DFT results

formula	symmetry	case	method	remark	result	measured
Sc2AuAl3	P63/mmc	-	BEEF-vdW	doubtful: it includes the strain energy of another functional's geometry	formation enthalpy -0.57 eV/atom	-
WVO4	Pbcn	(010) slab, film thickness 5.5 Å	DFT (PBEsol)	not the ground state	workfunction 4.83 eV	-
alpha-Rb2Te	-	(010) slab, film thickness 8.2 Å	DFT (PBEsol)	-	ionization potential 3.38 eV	Rb2Te (phase not stated): ionisation energy 3.7 eV (photoemission threshold)
ZrTi2Sn2S10	P3m1	neutral Zr-on-Ti antisite (site 2 of 2), 45-atom cell, from the pure elements	HSE06+D3(BJ)	doubtful: it includes the strain energy of another functional's geometry	defect formation enthalpy ΔHf -1.18 eV	-
Al3BP2As2	Pmm2	neutral P-on-B antisite, 72-atom cell, from the pure elements	MACE-MPA-0+D3(BJ) (machine-learned potential)	-	defect formation enthalpy ΔHf -0.04 eV	-
Ti3MoIr	Cmcm	(001) slab, film thickness 8.8 Å	HSE06 hybrid DFT	-	DOS within ~0.2 eV of EF 0.614 states/eV per atom	-
NiCu5Al6	Cmmm	neutral Al-site vacancy (VAl) (next to 6 Al, 6 Cu and 2 Ni), periodic cell with 36 atoms	AM05	-	DOS within ~0.4 eV of EF 0.238 states/eV per atom	-
Ca2RhPt3Sn4	P-4m2	neutral Rh-on-Pt antisite (4-fold site), 30-atom cell	HSEsol	-	DOS within ~0.4 eV of EF 0.326 states/eV per atom	-